Simulation summary

Within GGA-PBEsol, RbCu3TeSe in P3m1 is found to have a hole mass (harmonic mean over directions) of 0.462 m_e, a shear modulus (Hill average) of 9.87 GPa, a Young's modulus (Hill average) of 25.08 GPa, an elastic constant C11 of 38.51 GPa and an elastic constant C12 of 11.61 GPa.

PoCl in C2/m was studied in rVV10 (remark: doubtful: the gap is so narrow that the bands may be inverted), where its hole mass (harmonic mean over directions) equals 0.820 m_e.

LiAgSO$_{4}$ in I-4 was studied in TM (remark: doubtful), where its hole mass (harmonic mean over directions) equals 8.002 m_e.

Within r²SCAN, CrGaNb$_{2}$O$_{8}$ in C2/m (remark: doubtful) is found to have a hole mass (harmonic mean over directions) of 4.402 m_e.

Within vdW-DF-cx, Cu2AgAl3O6 in C2/m (remark: doubtful) is found to have a hole mass (harmonic mean over directions) of 1.319 m_e.

Within GGA-PBEsol, Li$_{2}$BiIO$_{6}$ in Fm-3m (remark: doubtful: two programs disagree under PBEsol) is found to have a hole mass (harmonic mean over directions) of 0.571 m_e.

Within AK13, Ba2GaSbO6 in Fm-3m (remark: doubtful) is found to have a hole mass (harmonic mean over directions) of 1.228 m_e.

CsIF in I4/mmm was studied in r²SCAN, where its hole mass (harmonic mean over directions) equals 1.524 m_e.

Within LAK, ScAsO$_{4}$ in Cmmm is found to have a hole mass (harmonic mean over directions) of 1.820 m_e.

GaAl$_{2}$BN$_{4}$ in I-4 was studied in AM05, where its hole mass (harmonic mean over directions) equals 0.622 m_e.

Within r²SCAN, half-Heusler HfRhAs is found to have a hole mass (harmonic mean over directions) of 0.248 m_e.

PbHg$_{2}$ZnTe$_{4}$ in R3m was studied in r²SCAN, where its hole mass (harmonic mean over directions) equals 0.464 m_e.

Y$_{3}$Sc$_{2}$AlN$_{6}$ in C2/m was studied in r²SCAN, where its hole mass (harmonic mean over directions) equals 0.403 m_e.

CaAu$_{2}$GeS$_{2}$Se$_{2}$ in C2 was studied in r²SCAN, where its hole mass (harmonic mean over directions) equals 0.656 m_e.

Within GGA-PBEsol, PbMg2ZnSe4 in Pm is found to have a hole mass (harmonic mean over directions) of 0.813 m_e, a shear modulus (Hill average) of 11.23 GPa, a Young's modulus (Hill average) of 30.50 GPa, a Poisson's ratio (Hill average) of 0.358 and a longitudinal speed of sound in a polycrystal of 3.195 km/s.

AlVO4 in Cmcm was studied in MGGAC, where its hole mass (harmonic mean over directions) equals 1.964 m_e.

Within r²SCAN, Li$_{2}$YO$_{6}$I in R-3 (remark: doubtful) is found to have a hole mass (harmonic mean over directions) of 2.788 m_e.

Pb$_{3}$SnSe$_{3}$S in Cm was studied in r2SCAN+rVV10 (remark: doubtful: the gap is so narrow that the bands may be inverted), where its hole mass (harmonic mean over directions) equals 0.099 m_e.

LiCuHgSiS$_{4}$ in I-4 was studied in HISS (remark: doubtful), where its hole mass (harmonic mean over directions) equals 2.099 m_e.

Cs5AuO2S in P4/mmm was studied in DFT-LDA (remark: doubtful), where its hole mass (harmonic mean over directions) equals 1.618 m_e.

Within LDA (VWN), Ba$_{2}$ZnTe$_{2}$F$_{2}$ in P-4m2 is found to have a hole mass (harmonic mean over directions) of 0.611 m_e.

BiSbAlS$_{4}$Cl in Cm was studied in r2SCAN+D3(BJ) (remark: doubtful), where its hole mass (harmonic mean over directions) equals 0.729 m_e.

Within GGA-PBEsol, ordered Mg$_{0.5}$Cd$_{0.5}$SnPAs in P1 is found to have a hole mass (harmonic mean over directions) of 0.121 m_e, a shear modulus (Hill average) of 25.08 GPa, a Young's modulus (Hill average) of 65.67 GPa, a highest zone-centre vibration of the computed cell of 352.4 cm⁻¹, an energy of mixing from MgSnPAs and CdSnPAs in the Cc structure of -0.211 meV/atom and a Poisson's ratio (Hill average) of 0.309.

SrCaSnO4 in Pmc21 was studied in r²SCAN (remark: doubtful), where its hole mass (harmonic mean over directions) equals 2.661 m_e.

ordered In$_{0.2}$Al$_{0.8}$As$_{0.2}$Sb$_{0.8}$ in R3m was studied in GGA-PBEsol, where its hole mass (harmonic mean over directions) equals 0.134 m_e.

Within r²SCAN, ordered Zn$_{0.5}$Cd$_{1.5}$InPN$_{4}$ in P1 is found to have a hole mass (harmonic mean over directions) of 1.076 m_e, a highest zone-centre vibration of the computed cell of 930.5 cm⁻¹ and an energy of mixing from Zn2InPN4 and Cd2InPN4 in the Pmn21 structure of 13.39 meV/atom.

KLi$_{2}$Sb in Fm-3m was studied in DFT-LDA, where its hole mass (harmonic mean over directions) equals 0.225 m_e.

CaZnBr$_{2}$ in R-3m was studied in GGA-PBEsol, where its hole mass (harmonic mean over directions) equals 1.132 m_e, its elastic constant C11 equals 20.19 GPa, its elastic constant C12 equals 4.46 GPa, its elastic constant C13 equals 1.19 GPa and its elastic constant C33 equals 7.27 GPa.

Within GGA-PBEsol, GaAsO$_{4}$ in I-4 (remark: doubtful) is found to have a hole mass (harmonic mean over directions) of 3.537 m_e.

AsPO$_{4}$ in Cmcm was studied in r2SCAN+D3(BJ), where its hole mass (harmonic mean over directions) equals 0.729 m_e.

KInSe2 in I-4m2 was studied in r²SCAN, where its hole mass (harmonic mean over directions) equals 1.006 m_e.

ordered Sn$_{0.2}$Si$_{0.8}$C in I-4 was studied in v2-sregTM, where its hole mass (harmonic mean over directions) equals 0.482 m_e.